First-principles data

Task: estimate the r2SCAN result for a neutral Ni monovacancy in Ti2NiAl (P4/mmm) (32-atom cell).
Answer: density of states within about 0.4 eV of the Fermi energy 1.031 states/eV per atom

Task: estimate the PBEsol result for In3Ga2PSb4 (R3m).
Answer: density of states within about 0.4 eV of the Fermi energy 0.109 states/eV per atom

Q: What does r2SCAN give for a neutral Si monovacancy in ZrRu2Si2 (I4/mmm) (25-atom cell)?
A: The density of states within about 0.4 eV of the Fermi energy is 0.482 states/eV per atom.

Q: What does HSEsol give for a 2D form of Ta3WSe8?
A: The density of states within about 0.4 eV of the Fermi energy is 0.309 states/eV per atom.

Task: estimate the PBEsol result for a neutral Sc-on-As antisite in Sc2SnAs (R-3m) (28-atom cell).
Answer: density of states within about 0.4 eV of the Fermi energy 0.679 states/eV per atom

Task: estimate the r2SCAN result for a Sn-on-Hf substitution in HfTaN2 (P-3m1) (1 in 9).
Answer: density of states within about 0.4 eV of the Fermi energy 0.333 states/eV per atom

Task: estimate the PBEsol result for RhPtNiAl3 (P4mm).
Answer: density of states within about 0.4 eV of the Fermi energy 0.389 states/eV per atom

Task: estimate the r2SCAN result for a neutral Si monovacancy (site 2 of 2) in TiMoSi2C4 (P3m1) (32-atom cell).
Answer: density of states within about 0.4 eV of the Fermi energy 0.242 states/eV per atom

Q: What does HSE06 give for an As-on-Ge substitution in Zr4NiGe (I422) (1 in 4)?
A: The density of states within about 0.4 eV of the Fermi energy is 0.808 states/eV per atom.

Task: estimate the r2SCAN result for Se substituting for P in La8SbP3Te4 (R-3m) (1 in 6).
Answer: density of states within about 0.4 eV of the Fermi energy 0.438 states/eV per atom

Task: estimate the SCAN+rVV10 result for an Au-on-Ag substitution in Ni3AgCu2Sn2 (P-4m2) (1 in 4).
Answer: density of states within about 0.4 eV of the Fermi energy 0.503 states/eV per atom

Q: What does r2SCAN+SOC give for Hf3TaSe8 (P2/m)?
A: The density of states within about 0.4 eV of the Fermi energy is 0.277 states/eV per atom.

Q: What does vdW-DF-cx give for Cu3Ru3Ir2 (P-3m1)?
A: The density of states within about 0.4 eV of the Fermi energy is 0.843 states/eV per atom.

Task: estimate the HSE12s result for Cr8Rh (I4/mmm).
Answer: density of states within about 0.4 eV of the Fermi energy 0.595 states/eV per atom

Task: estimate the PBEsol result for a neutral Tl-on-Cl antisite (site 1 of 2) in AgCuTl2Cl6 (I4/mmm) (30-atom cell).
Answer: density of states within about 0.4 eV of the Fermi energy 0.257 states/eV per atom

Task: estimate the r2SCAN result for a neutral Cr monovacancy (site 1 of 4) in Ta3Cr8Ga (P3m1) (36-atom cell).
Answer: density of states within about 0.4 eV of the Fermi energy 0.774 states/eV per atom

Task: estimate the PBEsol result for a Ba-on-La substitution in La2Ru3Fe (R-3m) (1 in 8).
Answer: density of states within about 0.4 eV of the Fermi energy 1.188 states/eV per atom, spin polarization around the Fermi energy -21.13 %, net spin magnetisation per cell 9.829 Bohr magnetons and largest atomic spin magnetic moment 2.430 Bohr magnetons

Q: What does vdW-DF2 give for an Ag-on-Mg substitution in MgV2O4 (I41/amd) (1 in 4) (remark: not the ground state)?
A: The density of states within about 0.4 eV of the Fermi energy is 0.591 states/eV per atom, the spin polarization around the Fermi energy is 95.44 %, the net spin magnetisation per cell is 14.98 Bohr magnetons and the largest atomic spin magnetic moment is 1.759 Bohr magnetons.

Q: What does PBEsol give for a neutral Au vacancy (8-fold site) in Au4AgZn2Al (R-3m) (32-atom cell)?
A: The density of states within about 0.4 eV of the Fermi energy is 0.281 states/eV per atom.

Q: What does vdW-DF2 give for a Pd-on-Ag substitution in Zr3Ag (Pm-3n) (12.5% Pd)?
A: The density of states within about 0.4 eV of the Fermi energy is 1.291 states/eV per atom.

Task: estimate the MGGAC result for YPt2Ge (P63/mmc).
Answer: density of states within about 0.4 eV of the Fermi energy 0.364 states/eV per atom

Q: What does r2SCAN give for a Ge-on-As substitution in TaNbCAs (P-3m1) (1 in 8)?
A: The density of states within about 0.4 eV of the Fermi energy is 0.308 states/eV per atom.

Q: What does optPBE-vdW give for Ni substituting for V (site 2 of 2) in V4AuC2S (P-6m2) (1 in 16)?
A: The density of states within about 0.4 eV of the Fermi energy is 0.701 states/eV per atom.

Task: estimate the MS-B86bl result for Au substituting for Pd (next to 2 In and 10 Pd) in Pd5In (R32) (1 in 20) (remark: doubtful).
Answer: density of states within about 0.4 eV of the Fermi energy 0.903 states/eV per atom

Task: estimate the OFR2 result for Bi4P3Se (Pm).
Answer: density of states within about 0.4 eV of the Fermi energy 0.386 states/eV per atom

Task: estimate the HISS result for V5Pd (C2/m).
Answer: density of states within about 0.4 eV of the Fermi energy 0.664 states/eV per atom

Q: What does r2SCAN give for Ti2Nb2CN3 (C2/m)?
A: The density of states within about 0.4 eV of the Fermi energy is 0.332 states/eV per atom.

Q: What does r2SCAN give for La3Cu3Al (P21/m)?
A: The density of states within about 0.4 eV of the Fermi energy is 0.822 states/eV per atom.

Q: What does HSE06 give for a neutral Si monovacancy (site 2 of 3) in Fe4AlSi3 (P4/mmm) (32-atom cell)?
A: The density of states within about 0.4 eV of the Fermi energy is 0.321 states/eV per atom.

Q: What does HSE06 give for a Zn-on-Al substitution in Pt2CuAl (P4/mmm) (1 in 8)?
A: The density of states within about 0.4 eV of the Fermi energy is 0.177 states/eV per atom.

Task: estimate the HSE06 result for a Cd-on-Cu substitution in ZrAuCu (P-6m2) (1 in 12).
Answer: density of states within about 0.4 eV of the Fermi energy 0.497 states/eV per atom

Q: What does r2SCAN give for a Hf-on-Ti substitution (3-fold site) in Ti2WC2 (R3m) (1 in 14)?
A: The density of states within about 0.4 eV of the Fermi energy is 0.276 states/eV per atom.